DFT results

Task: estimate the r2SCAN result for As₄Se₃O₄ in Amm2.
Answer: average volume per atom 16.7 Å3/atom

Task: estimate the PBEsol result for BaPdSeS in P2₁/m.
Answer: enthalpy of formation -1.23 eV atom⁻¹

Q: What does r2SCAN give for SnNi₃S₂Se₂ in C2?
A: The mean density of states in a window of roughly ±0.4 eV centred on E_F is 0.759 states/eV per atom.

Task: estimate the HSE03 result for K2PdH3Cl in Amm2.
Answer: calculated bandgap 3.36 eV

Task: estimate the HSE06 result for a neutral Ni vacancy in IrRhNiAl3 in P3m1 (36-atom cell, from the pure elements) (remark: doubtful: it includes the strain energy of another functional's geometry).
Answer: formation enthalpy 0.56 eV

Task: estimate the PET-OMAD-S (machine-learned potential) result for Ta3Pt in Pm-3n.
Answer: enthalpy of formation -0.43 eV atom⁻¹

Q: What does HSE06 give for the (11-20) surface of RbNbCl₆ in R-3m (9.6 Å thick film)?
A: The EA is 4.86 eV.

Q: What does PBEsol give for the (11-20) surface of CsPbBiCl6 in P312 (3.7 Å film)?
A: The E_surf is 0.18 J/m^2.

Q: What does PBEsol+D3(BJ) give for Al₈P₅BiAs₂ in Pm (remark: doubtful: it includes the strain energy of another functional's geometry)?
A: The enthalpy of formation is -0.35 eV atom⁻¹.

Task: estimate the mBEEF result for Hf₂RuGe₂ in P4/mbm.
Answer: mean density of states in a window of roughly ±0.4 eV centred on E_F 0.371 states/eV per atom

Task: estimate the LDA+SOC result for the (110) surface of Fe₂Co in I4/mmm (4.0 Å thick film).
Answer: vacuum work function 5.07 eV

Task: estimate the optPBE-vdW result for Ta_Ni⁰ in Ta₂Pd₉Ni in P4/mmm (48-atom supercell, referenced to the pure elements) (remark: doubtful: it includes the strain energy of another functional's geometry).
Answer: formation enthalpy -0.69 eV

Q: What does r²SCAN+rVV10 give for Zr_Hf⁰ in Co₆Hf₂ZrSi₆ in C2/m (30-atom supercell, referenced to the pure elements)?
A: The formation enthalpy is -0.29 eV.

Q: What does r²SCAN+SOC give for Cu_Ag (next to 12 Ag) in Ag₂Al in P4/nmm (sublattice concentration 1/16) (remark: doubtful)?
A: The mean density of states in a window of roughly ±0.4 eV centred on E_F is 0.353 states/eV per atom.

Task: estimate the GFN1-xTB (tight binding) result for V_Ge⁰ (site 3 of 5) in SnGe₅Si₈ in R3m (42-site supercell) (remark: doubtful: a label or description may not fit the structure that was computed).
Answer: mean density of states in a window of roughly ±0.4 eV centred on E_F 0.270 states/eV per atom

Task: estimate the RS-DDH result for Bi_Ta in thoreaulite (Ta₂SnO₆) (sublattice concentration 1/8).
Answer: calculated largest gap near E_F 1.592 eV and calculated E_gap (HOMO-LUMO) 1.592 eV

Q: What does MS0 give for Ti4Nb3VN8 in Cm?
A: The mean density of states in a window of roughly ±0.4 eV centred on E_F is 0.411 states/eV per atom.

Task: estimate the PET-OMat-S (machine-learned potential) result for PtCo2CuRuAl5 in Cm.
Answer: Hill shear modulus 68.56 GPa, Young's modulus (Voigt–Reuss–Hill average) 178.4 GPa, highest zone-center phonon frequency of the computed cell 384.8 1/cm, E_mix (ref. PtCo₂Cu₂Al₅ and PtCo₂Ru₂Al₅, both C2/m) -2.792 meV per atom, polycrystalline Poisson's ratio ν (Hill average) 0.301 and aggregate compressional wave velocity V_P 5.793 km/s

Q: What does r²SCAN+SOC give for the (11-20) surface of BaPdZn₂ in R3m (8.8 Å thick film) (remark: doubtful: it includes the strain energy of another functional's geometry)?
A: The E_surf is 0.76 J/m^2.

Q: What does mTASK give for Ga₄PAs₂Sb in P-42m?
A: The calculated largest gap near E_F is 1.077 eV and the calculated E_gap (HOMO-LUMO) is 1.077 eV.

Task: estimate the r2SCAN result for F_O (site 1 of 4) in HfVSi₂O₇ in C2 (sublattice concentration 1/21).
Answer: calculated largest gap near E_F 1.481 eV and calculated E_gap (HOMO-LUMO) 0.000 eV

Q: What does optB88-vdW give for Ge6Si3C in Cm?
A: The mean density of states in a window of roughly ±0.4 eV centred on E_F is 0.056 states/eV per atom.

Task: estimate the r²SCAN+SOC result for the (100) surface of LaIrRhSb₂ in P4/nmm (6.8 Å thick film) (remark: doubtful: it includes the strain energy of another functional's geometry).
Answer: E_surf 1.03 J/m^2

Task: estimate the LDA result for the (100) surface of InGaNSb in Pmn2₁ (7.6 Å thick film) (remark: doubtful: it includes the strain energy of another functional's geometry).
Answer: E_surf 0.46 J/m^2